Calculations on MgHgZn2S4 in P3m1, #156 (P3m1 order with 10% unlike pairs) with WC (remark: doubtful: it includes the strain energy of another functional's geometry) yield an energy relative to the P3m1 order with 20% unlike pairs of 0.177 meV/atom.
Calculations on InGaSc2N4 in P3m1, #156 (P3m1 order with 10% unlike pairs) with DFT-PBEsol yield an energy relative to the P3m1 order with 20% unlike pairs of -8.154 meV/atom.
With PET-MAD-S 1.6 (machine-learned potential), we obtain for InGa2BP4 in P3m1, #156 (P3m1 order with 10% unlike pairs) an energy relative to the P3m1 order with 20% unlike pairs of -0.875 meV/atom.
With MACE-MPA-0 (machine-learned potential), we obtain for InGaAl2Sb4 in P3m1, #156 (P3m1 order with 10% unlike pairs) an energy relative to the P3m1 order with 20% unlike pairs of 0.454 meV/atom.
Calculations on Mo2S3Te in P-3m1 (P3m1 order with 5% unlike pairs) with PBE+D3(BJ) yield an energy relative to the P3m1 order with 20% unlike pairs of 5.737 meV/atom.
Calculations on W2S3Te in P-6m2, #187 (P3m1 order with 15% unlike pairs) with PBE+D3(BJ) yield an energy relative to the P3m1 order with 20% unlike pairs of 5.073 meV/atom.
Calculations on ScGaAl2N4 in P3m1, #156 (P3m1 order with 30% unlike pairs) with DFT (r2SCAN) (remark: doubtful: it includes the strain energy of another functional's geometry) yield an energy relative to the P3m1 order with 20% unlike pairs of 5.359 meV/atom.
Calculations on Pt5S7Se3 in P3m1, #156 (P3m1 order with 30% unlike pairs) with DFT-PBE (remark: doubtful: it includes the strain energy of another functional's geometry) yield an energy relative to the P3m1 order with 20% unlike pairs of -0.033 meV/atom.
With PBE+D3(BJ), we obtain for Nb2S3Se in P-6m2, #187 (P3m1 order with 15% unlike pairs) an energy relative to the P3m1 order with 20% unlike pairs of 4.127 meV/atom.
With RPBE, we obtain for MgCdZn2O4 in P3m1, #156 (P3m1 order with 40% unlike pairs) (remark: doubtful: it includes the strain energy of another functional's geometry) an energy relative to the P3m1 order with 20% unlike pairs of -4.144 meV/atom.
With AM05, we obtain for SnGe5Si2 in P3m1, #156 (P3m1 order with 10% unlike pairs) an energy relative to the P3m1 order with 20% unlike pairs of 0.011 meV/atom.
Calculations on SnSSe in P3m1, #156 (P3m1 order with 40% unlike pairs) with rev-vdW-DF2 yield an energy relative to the P3m1 order with 20% unlike pairs of 2.721 meV/atom.
Calculations on Ge2BiAsTe5 in P3m1, #156 (P3m1 order with 10% unlike pairs) with LAK (remark: doubtful: it includes the strain energy of another functional's geometry) yield an energy relative to the P3m1 order with 20% unlike pairs of 16.99 meV/atom.
Calculations on Cd2HgZnS4 in P3m1, #156 (P3m1 order with 10% unlike pairs) with revPBE (remark: doubtful: it includes the strain energy of another functional's geometry) yield an energy relative to the P3m1 order with 20% unlike pairs of -0.105 meV/atom.
With PBE+D3(BJ), we obtain for Nb2Se3Te in P-6m2, #187 (P3m1 order with 15% unlike pairs) an energy relative to the P3m1 order with 20% unlike pairs of 1.495 meV/atom.
Calculations on Zn4S2SeTe in P3m1 (P3m1 order with 10% unlike pairs) with DFT-PBE yield an energy relative to the P3m1 order with 20% unlike pairs of 0.188 meV/atom.
Calculations on CdHgZn2Se4 in P3m1, #156 (P3m1 order with 40% unlike pairs) with Stillinger-Weber (force field) yield an energy relative to the P3m1 order with 20% unlike pairs of -0.015 meV/atom.
With SevenNet-l3i5 (machine-learned potential), we obtain for Y2LuScO6 in P3m1, #156 (P3m1 order with 30% unlike pairs) an energy relative to the P3m1 order with 20% unlike pairs of 0.497 meV/atom.
Calculations on Mg2CdZnTe4 in P3m1 (P3m1 order with 30% unlike pairs) with DFT (LDA) yield an energy relative to the P3m1 order with 20% unlike pairs of 1.657 meV/atom.